DFT results

| compound | system | theory | remark | result |
|---|---|---|---|---|
| amorphous Ga-Zn oxide (Ga:Zn = 1:2) | O atom (bonded to 2 Ga and 1 Zn at 1.86 to 1.94 Å), defect-free, quenched sample 6 | r²SCAN | such values missed their lab check; a learned potential made the glass | ¹⁷O QCC (C_Q) 4.96 MHz; EFG tensor asymmetry 0.41 |
| amorphous indium-zinc oxide (1:2 In:Zn) | O atom (bonded to 2 In and 2 Zn; 3.38 Å from the defect) at interstitial H (charge +1; as a hydroxyl; nearest metals Zn at 2.4 Å, Zn at 2.5 Å, Zn at 2.6 Å, In at 2.7 Å and Zn at 3.0 Å) | r²SCAN | such values missed their lab check; a learned potential made the glass | ¹⁷O QCC (C_Q) 1.94 MHz; EFG tensor asymmetry 0.55 |
| amorphous indium-zinc oxide (5:1 In:Zn) | O atom (bonded to 4 In at 2.09 to 2.22 Å), defect-free, melt-quenched sample 3 | HSE06 on r²SCAN geometries | such values missed their lab check; a learned potential made the glass | ¹⁷O QCC (C_Q) -2.92 MHz |
| amorphous indium-gallium oxide (1:5 In:Ga) | O atom (bonded to 3 Ga; 3.87 Å from the defect) at interstitial H (charge +1; as a hydroxyl; nearest metals Ga at 2.5 Å, Ga at 2.6 Å, In at 2.7 Å, Ga at 3.2 Å and Ga at 3.4 Å) | HSE06 on r²SCAN geometries | such values missed their lab check; a learned potential made the glass; includes a lasting rearrangement of the glass | ¹⁷O QCC (C_Q) 6.59 MHz |